First-principles data

Sn₂GeSi [Pmm2], +3% biaxial strain in the (001) plane by GFN1-xTB (tight binding) => strain energy 11.12 meV atom⁻¹, direction-averaged in-plane stress σ_ip (positive for tension) 2.092 GPa
cubic SrNbO₃, -1.2% biaxial strain in the (001) plane by WC (remark: doubtful: it includes the strain energy of another functional's geometry) => strain energy -3.040 meV atom⁻¹
MgZnSn₂O₆ [R3], +2.4% biaxial strain in the (0001) plane by PBEsol => strain energy 13.00 meV atom⁻¹, direction-averaged in-plane stress σ_ip (positive for tension) 7.816 GPa
Mo₅RuAl₂ [P-4m2], -0.8% biaxial strain in the (110) plane by SevenNet-0 (machine-learned potential) => strain energy 2.107 meV atom⁻¹, direction-averaged in-plane stress σ_ip (positive for tension) -2.834 GPa
TaNb₄C₅ [R-3m], +4.5% biaxial strain in the (0001) plane, other dimensions held by PBE => strain energy 91.67 meV atom⁻¹, direction-averaged in-plane stress σ_ip (positive for tension) 26.41 GPa
ZrTi₆N₇ [C2/m], +1.6% biaxial strain in the (001) plane by GFN1-xTB (tight binding) => strain energy 6.997 meV atom⁻¹, direction-averaged in-plane stress σ_ip (positive for tension) 6.408 GPa
antifluorite K₂Te, +4.5% shear strain between [001] and [110] by AM05 => strain energy 1.893 meV atom⁻¹, τ_shear 0.294 GPa
ZrTiSi₂ [P2₁/m], -1% biaxial strain in the (100) plane by PET-OMat-S (machine-learned potential) => strain energy 3.092 meV atom⁻¹, direction-averaged in-plane stress σ_ip (positive for tension) -3.068 GPa
3C-SiC [F-43m], -3% biaxial strain in the (110) plane by PET-OMat-S (machine-learned potential) => strain energy 33.46 meV atom⁻¹, direction-averaged in-plane stress σ_ip (positive for tension) -17.82 GPa
Ba₂ZrPbO₆ [Fm-3m], -2% biaxial strain in the (001) plane by PBEsol => strain energy 12.52 meV atom⁻¹, direction-averaged in-plane stress σ_ip (positive for tension) -6.839 GPa
NaLiNi2O4 [C2/m], +1% biaxial strain in the (001) plane by PET-OMat-S (machine-learned potential) => strain energy 1.426 meV atom⁻¹, direction-averaged in-plane stress σ_ip (positive for tension) 2.383 GPa
GeSi₅N₈ [Pm], -1% biaxial strain in the (001) plane by MACE-MPA-0+D3(BJ) (machine-learned potential) => strain energy 3.039 meV atom⁻¹, direction-averaged in-plane stress σ_ip (positive for tension) -4.604 GPa
InAlPSb [R3m], +2% biaxial strain in the (0001) plane, other dimensions held by r2SCAN => strain energy 9.733 meV atom⁻¹, direction-averaged in-plane stress σ_ip (positive for tension) 2.721 GPa
SrMn₂As₂ [P-3m1], +2% biaxial strain in the (0001) plane, other dimensions held by PET-OMat-S (machine-learned potential) (remark: not the ground state) => strain energy 4.381 meV atom⁻¹, direction-averaged in-plane stress σ_ip (positive for tension) 1.475 GPa
Li9Ge4 [P63/mmc], -1.2% uniaxial strain along [0001] by PET-MAD-S 1.6 (machine-learned potential) => strain energy 0.824 meV atom⁻¹, uniaxial tensile stress (negative in compression) -1.427 GPa
Ga2AlPAs2 [P3m1], +1.2% uniaxial strain along [0001] by MACE-MPA-0 (machine-learned potential) => strain energy 1.243 meV atom⁻¹, uniaxial tensile stress (negative in compression) 1.467 GPa